| formula | symmetry | case | method | result |
|---|---|---|---|---|
| Ti3In2 | R-3m | (10-11) surface, 7.8 Å film | DFT-HSE06 | calculated bandgap energy 0.00 eV |
| GeMoRu | P-6m2 | - | DFT-r2SCAN | calculated bandgap energy 0.00 eV |
| BaTiO3 (barium titanium oxide) | C2221 | Li_Ti (site 1 of 2), 1 out of 6 | DFT-r2SCAN | substitution energy E_sub 10.05 eV |
| CrMoV2 | Fm-3m | Hf_Mo, 1 out of 8 | HSE03 | electronic density of states near the Fermi level (within about 0.4 eV) 0.866 states/eV per atom |